Computed values

Task: estimate the HSE06 result for a (11-20)-oriented slab of MgCuAs (approximately 8 Å thick, indexed in the ordered unit cell, with Cd on the outermost Mg sites).
Answer: ionization energy 4.89 eV